Calculated properties

Crystal & System & Method & Remark & log10[uptake rate on Mo(110) / uptake rate on SiO2] at 150 °C & log10[uptake rate on Mo(110) / uptake rate on SiO2] at 250 °C & log10[uptake rate on Mo(110) / uptake rate on SiO2] at 350 °C \\
\hline
clean Mo(110) vs. amorphous SiO2 with 4.1 OH/nm² & initial uptake of Mo(CO)6 after the inhibitor pyridine (100 Pa; a full layer wherever it stays), precursor pressure of 10 Pa & transition-state theory on optB88-vdW//r2SCAN+rVV10 (no better than guessing on published processes) & r2SCAN+rVV10 missed its lab check on sticking probabilities; first steps on ideal surfaces, not a film's selectivity; one patch of a glass that a learned potential made; the slab has a lower form; this approach missed its lab check on selectivity; uptake on Mo(110) is rough & -37.3 & -30.8 & -26.3 \\